Calculated properties

BaCu2V2O8 (barium copper vanadium oxide) (I-42d, #122) by r²SCAN => in-plane electron effective mass m*ab 31 m₀, electron effective mass along [001] 11 m₀
Sr6P3N (R-3) by r2SCAN+rVV10 => in-plane electron effective mass m*ab 0.28 m₀, electron effective mass along [001] 0.27 m₀
RhO(OH) (Pmn21) by r²SCAN => electron effective mass along a 1.7 m₀, electron m* (∥ b) 1.7 m₀, electron effective mass along [001] 2.1 m₀
C15H10BrClO (P-1) by r2SCAN+rVV10 => electron effective mass along a direction 11° from [1−10] 2.5 m₀, electron effective mass along a direction 23° from [110] 12 m₀
CeCmZr2O7 (Imma, #74) by r2SCAN+U => electron m* (∥ b) 0.74 m₀, electron effective mass along [001] 0.81 m₀, electron effective mass along a 0.82 m₀
TlCaHfF7 (thallium calcium hafnium fluoride) (Cmcm, #63) by r²SCAN => electron effective mass along a 0.85 m₀, electron effective mass along [001] 1.0 m₀, electron m* (∥ b) 2.2 m₀
BaBeTiO4 (barium beryllium titanium oxide) (Cm, #8) by r²SCAN => electron effective mass me* at 17° from c 1.5 m₀, effective electron mass at 17° to the a* axis 2.1 m₀, electron m* (∥ b) 2.8 m₀
K2MgHfS4 (potassium magnesium hafnium sulfide) (P2/m, #10) by r²SCAN => electron m* (∥ b) 0.26 m₀, me* along [101] 1.0 m₀, electron effective mass along a direction 9° from [10−1] 14 m₀
Rb5Nb2S4Cl9 (Immm) by r2SCAN+rVV10 => electron effective mass along a 1.9 m₀
C13H10N4 (Cc, #9) by r2SCAN+rVV10 => electron effective mass along a direction 16° from [101] 0.87 m₀, electron effective mass along a direction 4° from [10−1] 3.5 m₀
ZrHfSi2O8 (I-4m2, #119) by r²SCAN => in-plane electron effective mass m*ab 1.7 m₀
KYCrCl6 (potassium yttrium chromium chloride) (C2/c, #15) by r2SCAN+U+rVV10 => electron m* (∥ b) 23 m₀, electron effective mass along a direction 27° from [101] 32 m₀